TASK predicts that PbMgZnSe3 (P3m1) has a theoretical smallest direct gap of 2.526 eV.
AM05 predicts that MgZn3STe3 (Amm2) (uniaxially strained by +2% along [100], zero transverse strain) has a theoretical smallest direct gap of 0.502 eV.
TM gives Cu2Ag (I4/mmm) (remark: doubtful: it includes the strain energy of another functional's geometry) a formation energy from the elements of 0.09 eV atom⁻¹.
PBEsol+DMFT gives Co2Ni2Cu3 (Imm2) (P = 8 GPa) a largest persistent d-electron local moment in the paramagnet of 1.126 Bohr magnetons, a highest instantaneous on-site magnetic moment of the d electrons of 1.658 Bohr magnetons and an effective mass enhancement of 2.691.
HSE06+D3(BJ) predicts that Zr3S3Se2Te (Cm) (-4.5% biaxial strain in the (001) plane) has a theoretical band-gap energy of 0.00 eV.
DD-RSH-CAM predicts that C7H16F3NO3S (P-1) has a theoretical smallest direct gap of 11.53 eV.
r2SCAN meta-GGA gives Ti3W2Rh (P4/mmm) a D(E) averaged from about 0.4 eV below to about 0.4 eV above EF of 0.939 states/eV per atom.
r2SCAN+D3(BJ) predicts that Ti4ZrSe10 (P-3m1) (+1.5% shear strain between [1-100] and [11-20]) has a D(E) averaged from about 0.4 eV below to about 0.4 eV above EF of 0.280 states/eV per atom, an energy difference ΔE with respect to the unstrained lattice of 0.692 meV atom⁻¹ and a shear component of the stress tensor of 0.675 GPa.
rev-vdW-DF2 gives ZrTiTe4 (P2/m) (-2% uniaxial strain along [001]) a volume per atom of 27.8 Å³/atom.
PET-OMAD-S (machine-learned potential) predicts that AgCuHgGeTe4 (I-4) (remark: without LO-TO splitting) has a highest phonon wavenumber at q = 0 (without LO–TO splitting) of 212 1/cm.
r2SCAN meta-GGA gives Zr2PdSi2 (Immm) (+3% uniaxial strain along [010], other dimensions held) a mean nearest-neighbour distance of 2.587 Å, a shortest Pd–neighbor distance in the first coordination shell of 2.473 Å and a maximum first-shell Pd–neighbour separation r_max of 2.473 Å.
DD-PBE0 predicts that PtN2O2 (R-3m) (+2.4% axial strain in the [1-100] direction) has a strong-absorption edge at α = 10 × 10⁴ cm⁻¹ of 3.857 eV, a reflectance at 589 nm of 14.71 %, an optical constant n at 589 nm of 2.244, an optical extinction coefficient at a wavelength of 589 nm of 0.000, an optical constant n at 193 nm of 1.764 and an optical extinction coefficient at a wavelength of 193 nm of 1.542.
DFT-LDA predicts that ScNiBi2 (P4/nmm) (P = 0.5 GPa) has a D(E) averaged from about 0.2 eV below to about 0.2 eV above EF of 0.636 states/eV per atom.
r2SCAN50 gives PbHfSe3 (Pm-3m) a theoretical band-gap energy of 2.87 eV.
r2SCAN meta-GGA gives W2Mo2CrC5 (Amm2) a D(E) averaged from about 0.2 eV below to about 0.2 eV above EF of 0.194 states/eV per atom.
MS-PBEl predicts that ScAgSe2 (P3m1) has a volume per atom of 24.2 Å³/atom.